Compound & Symmetry & Functional & Volume [Å³ per atom] \\
\hline
Pd2Mg3 & P-3m1 & PET-MAD-S 1.6 (machine-learned potential) & 18.6 \\
2H-AuAlO2 & - & r2SCAN & 11.1 \\
Sr2TiIrS6 & I4/m, #87 & MACE-MPA-0 (machine-learned potential) & 21.0 \\
LaInBi & I41md & r2SCAN+rVV10 & 32.3 \\